With r²SCAN, we obtain for an O atom (bonded to 1 Ga and 3 Zn; 3.04 Å from the defect) at an O vacancy with one H 2.5 Å away (charge -1; as H on metal; the missing O was bonded to 1 Ga and 2 Zn; the metals nearest to the vacant site are Zn at 1.3 Å, Ga at 1.7 Å, Ga at 2.8 Å, Zn at 2.9 Å and Zn at 3.4 Å) in amorphous indium gallium zinc oxide with an atomic ratio of In:Ga:Zn = 1:3:6 (remark: not checked against measurements; a learned potential made the glass; metals trap two of the electrons, and in HSE06 such forms are almost never as stable as charge +1; without the cell's charged background, about 0.2 eV higher per unit of positive charge; with the core hole its sign may differ) an initial-state O 1s binding-energy shift (relative to its element's mean in the defect-free film) of 0.05 eV and an initial-state O 1s binding-energy shift (relative to the same atom without the defect) of 0.02 eV.
With RPBE on rescaled r²SCAN geometries, we obtain for a free-standing 0.63 nm thick (01-12) film of Pt2Al3 (P-3m1) (9 atomic layers, 300 K, current along [01-1-1]) (remark: not checked against measurements) a ballistic conductance per width (Fermi level shifted by -0.2 eV) of 4.09 G₀/nm, a ballistic conductance per width (Fermi level shifted by -0.1 eV) of 3.78 G₀/nm, a ballistic conductance per width (Fermi level shifted by +0.1 eV) of 2.76 G₀/nm and a ballistic conductance per width (Fermi level shifted by +0.2 eV) of 2.40 G₀/nm.
Calculations on an H atom (neighbours Ga at 1.68 Å (which has 2 O), Ga at 1.85 Å (4 O); nearest O at 2.33 and 2.52 Å) at an O vacancy with one H 2.7 Å away (charge -1; as H on metal; the missing O was bonded to 1 In, 1 Ga and 1 Zn; the metals nearest to the vacant site are In at 1.3 Å, Ga at 1.6 Å, Zn at 2.7 Å, In at 3.1 Å and Ga at 3.4 Å) in amorphous InGaZnO4 (cooled at 270 K/ps) with r²SCAN (remark: such values missed their lab check, which had only other elements; a learned potential made the glass; metals trap two of the electrons, and in HSE06 such forms are almost never as stable as charge +1) yield a quadrupole coupling C_Q of ²H of 0.069 MHz and a field-gradient asymmetry η of 0.12.
Calculations on Os at the Ti position in TiSi2 (Cmcm) with PBEsol on r²SCAN geometries (remark: not checked against measurements) yield a solution energy (against bulk Os and bulk Ti) of 2.86 eV.
Calculations on the ligand transfer F* + AlCl3 → Cl* + AlFCl2, which hands Cl to a top Li atom (originally bonded to 5 F) on LiF(100) surface (surface unit cell of 1.18 nm²) with r²SCAN+rVV10 yield a length of the new Cl-Li bond in the product of 2.37 Å.
With HSE06, we obtain for Ca2Pt2Cd (Immm) (remark: not checked against measurements) a Fermi surface area summed over both spins of 20.9 Å⁻², a mean Fermi velocity of 9.06 ×10⁵ m/s and a density of states at the Fermi level of 0.336 states/(eV atom).
Calculations on the etch step (*O)2SiF2 + Cl(g) → (*O)SiClF2 + *O• (Cl• breaking the Si-O back bond, from the Si side) on amorphous SiO2 (4.1 F nm⁻²) (site with one Si atom initially bonded to two F (1.56, 1.58 Å) and two O (1.60, 1.61 Å), 1.45 nm² surface cell) with transition-state theory on rev-vdW-DF2//r²SCAN+rVV10 (remark: r2SCAN+rVV10 missed its lab check on barriers; a lower path may exist; one patch of a glass that a learned potential made; one site of one small amorphous model; semilocal DFT tends to lower or remove radicals' barriers; the surface is metastable, as it has a lower form) yield a log10 of the rate constant of crossing the barrier in s⁻¹ (from the adsorbed state, 25 °C) of -12.7 and a log10 of the rate constant of crossing the barrier in s⁻¹ (from the adsorbed state, 250 °C) of -2.0.
With r²SCAN, we obtain for interphase-boundary diffusion of Zn along coincidence-matched Cu(111)/Ta-terminated WC-prototype TaN(0001) (4:3 lattice match, 30° rotation, strains of -0.6% and -0.6% in TaN) (remark: this method missed its lab check; an idealized interface; may depend on the cell's width) an activation energy including any defect formation (along [-101]) of 1.16 eV, an activation energy including any defect formation (along [1-21]) of 1.16 eV, an activation energy in the easiest direction minus the bulk's of -0.74 eV and an activation energy in the easiest direction minus the bulk's, plus the segregation energy of -0.80 eV.
With B3LYP-D4/C-PCM, we obtain for the second intermediate in the aqueous cleavage of the Sn-O bond of Sn(CH3)2(OH)-OSn(OH)2CH3 (a cluster model of a tin-oxo resist) by HF2⁻ (3 further explicit waters, etchant at 1 mol/L, a path on which the metal first binds the new group; at this point: with the bond whole and a new group other than water on the metal) a Sn-O distance (bond to the leaving group) of 2.021 Å.
Calculations on an In atom (bonded to 7 O at 2.11 to 2.64 Å) in amorphous In-Ga-O with In:Ga = 3:1 (pristine structure from quench run 7) with HSE06 on r²SCAN geometries (remark: such values missed their lab check, which had only other elements; a learned potential made the glass) yield a quadrupole coupling C_Q of ¹¹⁵In of 282 MHz.
With harmonic transition-state theory on rev-vdW-DF2, we obtain for the reaction CoCp(CO)2* → Co(cyclo[CCHCHCHCH])(CO)2* + H* on Co(0001) (remark: this method missed its lab check on barriers; a ligand is bound by another atom than usual; an adsorbate's ring lies on the surface, and has nearly left its metal; a lower path, on which other bonds change too, may exist) a log10 of the backward rate constant in s⁻¹ (300 °C, per site at unit coverages) of 4.8.
Calculations on an O atom (bonded to 3 In; 3.36 Å from the defect) at an O vacancy (charge 0; the missing O was bonded to 3 In and 1 Zn; nearest metals In at 2.1 Å, In at 2.1 Å, Zn at 2.6 Å, In at 2.9 Å and Zn at 3.7 Å) in amorphous indium gallium zinc oxide with an atomic ratio of In:Ga:Zn = 10:1:1 with LAK on r²SCAN geometries (remark: such values missed their lab check; a learned potential made the glass) yield a quadrupole coupling C_Q of ¹⁷O of 2.89 MHz.